First-principles data

DFT-r2SCAN gives Sr2MnO2Cl2 (space group I4/mmm) (+1.6% uniaxial strain along [001]) a lowest zone-centre optic mode frequency (negative when imaginary) of 87.63 cm^-1.